Computed values

CaZn3In (I4mm) by r²SCAN => calculated band gap 0.00 eV
InPdSb (P4/nmm) by MACE-MPA-0 (machine-learned potential) => mean atomic volume 23.5 A^3/atom
HgNa2S4Si (I-42m), -1.5% uniaxial strain along [110] by PET-OMAD-S (machine-learned potential) => lowest zone-center optical phonon frequency (negative if imaginary) 35.10 cm^-1
HfZr2Cu (P4/mmm) by r²SCAN => unit-cell edge length a 3.171 Å, lattice constant c 7.951 Å, calculated density 8.817 g/cm3, average distance from each atom to its closest neighbor 2.928 Å, distance from copper to the closest atom in its first coordination shell 2.856 Å, longest Cu bond length in the first coordination shell 3.171 Å
CdPb3Se4 (C2/m) by r²SCAN => mean atomic volume 27.8 A^3/atom
CdMg3O2S2 (C2) by r²SCAN (remark: doubtful) => directional harmonic mean hole mass ⟨1/mh*⟩⁻¹ 3.286 m_e
InMnPd2 (Fm-3m), +1.5% biaxial strain in the (001) plane, other dimensions held by LAK => net spin moment 1.10 Bohr magnetons per atom
MgS3Si (R-3) by PET-OMat-S+D3(BJ) (machine-learned potential) => mean atomic volume 17.4 A^3/atom
AsBSi2 (I-42d) by DFT-LDA => incompressibility 116 GPa
B2O4Pd (C2/c), on the lattice of ZnB2O4 by vdW-DF2 => DOS within ~0.4 eV of EF 0.339 states/eV per atom
ordered Mg0.75Zn0.25Se (R-3m) by DFT-LDA => conduction-band effective mass 0.24 m_e
Au3GaSr2 (Pmm2) by r²SCAN => incompressibility 56 GPa